When the aluminum nitride AlN (P63mc) (wurtzite structure, in biaxial tension in (11-20), equal strains in the plane, free along its normal) is calculated with r2SCAN (remark: not checked against measurements), the theoretical biaxial strength at the first true-stress peak is 42.4 GPa, the nominal equibiaxial strain at the stress maximum is 16 % and the σ_ideal/M_biaxial is 0.098. When C (Fd-3m) (in biaxial tension in (111), equal strains in the plane, free along its normal) is calculated with r2SCAN (remark: not checked against measurements), the theoretical biaxial strength at the first true-stress peak is 98.4 GPa, the nominal equibiaxial strain at the stress maximum is 20 % and the σ_ideal/M_biaxial is 0.076. When HfO2 (P21/c) (baddeleyite structure, axes a < b < c, β = 100°, in biaxial tension in (100), equal strains in the plane, free along its normal) is calculated with HSE06 on r2SCAN geometries (remark: not checked against measurements; the functionals may not fail in the same way), the theoretical biaxial strength estimated at the peak-stress strain from r2SCAN is 13.6 GPa. When the lithium niobium oxide LiNbO3 (R3c) (LiNbO3-type structure, in biaxial tension in (0001), equal strains in the plane, free along its normal) is calculated with PBEsol (remark: not checked against measurements; in r2SCAN an instability sets in before the peak), the theoretical biaxial strength at the first true-stress peak is 10.7 GPa and the nominal equibiaxial strain at the stress maximum is 9 %.